Calculated properties

According to r2SCAN, orthorhombic Co2GePtSi2Ti3 [#38] (remark: doubtful: it includes the strain energy of another functional's geometry) has an enthalpy of mixing ΔH_mix from the P31m end members Ti3Co3GeSi2 and Ti3Pt3GeSi2 of -1.205 meV per atom.
At the WC level, orthorhombic CoGePt2Si2Ti3 [#38] (remark: doubtful: it includes the strain energy of another functional's geometry) shows an enthalpy of mixing ΔH_mix from the P31m end members Ti3Co3GeSi2 and Ti3Pt3GeSi2 of -1.341 meV per atom.